Compound & Case & Method & Shortest C-Ru distance (adsorbate C, surface Ru) [Å] & Shortest H-Ru distance (adsorbate H, surface Ru) [Å] & Longest carbon-hydrogen bond length in the adsorbate [Å] \\
\hline
CH$_2$ adsorbed on the (0001) surface of Ru precovered with 1.9 chd per nm² & 1.59 nm² cell, chd: 1,3-cyclohexadiene & rev-vdW-DF2 & 2.06 & 1.80 & 1.23 \\